zirconium(IV) selenide (I4_1/amd) was studied in DFT (LDA) (remark: doubtful: it includes the strain energy of another functional's geometry), where its relative total energy (P42/nmc phase taken as zero) equals -91.01 meV/atom.

rutile-type zirconium(IV) oxide was studied in DFT-PBE (remark: doubtful: it includes the strain energy of another functional's geometry), where its relative total energy (P42/nmc phase taken as zero) equals 7.17 meV/atom.

Within PET-MAD-S 1.6 (machine-learned potential), ZrS2 (Fm-3m) is found to have a relative total energy (P42/nmc phase taken as zero) of 67.59 meV/atom.

Within PET-OMat-S+D3(BJ) (machine-learned potential), anatase titanium(IV) oxide is found to have a relative total energy (P42/nmc phase taken as zero) of -99.04 meV/atom.